Simulation summary

Formula, Case, Functional, Remark, Binding energy E_b of the carbon 1s level with respect to the vacuum level of the surface without adsorbates (calibrated to one measured line) [eV]
α-cristobalite SiO2(101) with 2.4 OSiMe3 and 2.4 OH per nm², "C atom (in a molecule with no bond to the surface; bonded to H, 2 C and Hf; one of 5 alike) of intact adsorbed HfCp(NMe2)3, coverage 0.61 per nm²", r²SCAN ΔSCF on r²SCAN+rVV10 geometries, "its lab check passed, but had no case like this; one of several forms of this termination", 289.19
"aminated monoclinic HfO2(001), with 3.8 bridging NH2 and 3.8 bridging OH per nm²", "C atom (bonded to 2 O, and to O of the surface) of intact adsorbed CO2, coverage 0.95 per nm²", r²SCAN ΔSCF on r²SCAN+rVV10 geometries, "its lab check passed, but had no case like this; the surface is metastable, as it has a lower form; at best metastable, as a reacted form is lower; less sure, as electrons probably drifted into a level that the hole pulls down", 293.59